Crystal  Space group  Case  Method  Remark  Result
rutile-phase TiO2 containing 2 Bi in place of Ti and 1 vacant O site per 12 formula units  -  lowest-energy config. found, stress = 0, SG Pm, ideal rutile axes a ≤ b  PBEsol on r2SCAN+rVV10 geometries  not checked against measurements; the rutile cell is partly reconstructed; the rutile cell can't hold a distortion that may lower it; its symmetry isn't settled  average Born effective charge of Bi along the a axis 4.36 e; mean Born effective charge Z*_bb of Bi 4.36 e; average dynamical effective charge of bismuth in the c direction 5.61 e; average Born effective charge of Ti along the a axis 5.68 e; mean Born effective charge Z*_bb of Ti 5.68 e; average dynamical effective charge of titanium in the c direction 6.11 e
diamond-cubic Ge  Fd-3m  Ag on Ge's site, net spin 2 μB at charge -1 and 1 μB at charge -2  hybrid DFT (HSE06)  the spin is unsure; from an extrapolated curve; such barriers missed their lab check, and real ones can be far lower  classical electron capture barrier at charge -1 from the configuration coordinate diagram 0.11 eV
unsupported (010) nanosheet comprising 6 cationic layers of m-ZrO2 (P21/c)  -  pristine surface, (1×2) cell  r2SCAN+rVV10  not checked against measurements  average surface M–O_2c bond length 1.99 Å; average Bader charge of 2-fold coordinated surface O -1.24 e; average surface M–O_4c bond length 2.24 Å; average Bader charge of 4-fold coordinated surface O -1.38 e
bare Mo(110) surface  -  reaction [O]* + Ru(tmm)(CO)3 → [O]Ru(tmm)(CO)2* + CO (Ru(tmm)(CO)3 = tricarbonyl(trimethylenemethane)ruthenium) at a full inhibitor layer of acetic acid (bound by AcOH → C2H3O* + O* + ½ H2; 3.9 per nm²), 1.54 nm² surface unit cell, gas-phase pressure of 10 Pa  transition-state theory on r2SCAN+rVV10  not checked against measurements; from a constrained structure, not a true saddle; the separated products may be too high; the top may be a constrained point on the way into the layer; with estimated vibrations  common logarithm of the net per-site reaction rate in s⁻¹ at 150 °C, competition from other reactions ignored -12.3; common logarithm of the net per-site reaction rate in s⁻¹ at 250 °C, competition from other reactions ignored -10.5; common logarithm of the net per-site reaction rate in s⁻¹ at 350 °C, competition from other reactions ignored -9.2